Calculated properties

InAl3P4 [P-43m], Ru on Al's site, an ordered alloy
functional: DD-RSH-CAM
zero-phonon line for electron capture in charge state +1: 1.59 eV
Franck–Condon shift for electron capture at charge +1: 0.23 eV
average vibrational quantum for electron capture by a centre of charge +1: 36 meV
lower limit of the Huang-Rhys parameter for electron capture at q = +1: 6.3
classical barrier for electron capture by multiphonon emission at a center of charge +1: 2.03 eV
free-to-bound emission peak (radiative electron capture, initial q = +1): 1.37 eV

trigonal lithium niobate, Fe interstitial defect (Fe_i)
functional: HSE06
remark: a lower state may be missing; a less sure level; the guest may have taken a host atom's site; this method missed its lab check on levels
zero-phonon line (ZPL) for hole capture at q = +2: 3.15 eV
d_FC (hole capture, initial charge state +2): 1.06 eV
mean phonon energy of the q → q + 1 hole-capture transition with q = +2: 73 meV
lower bound on the HR factor for hole capture at charge +2: 14.6
classical activation barrier to radiationless hole capture at a centre of charge +2: 1.02 eV
luminescence band maximum for radiative capture of a hole by the defect with charge +2: 2.08 eV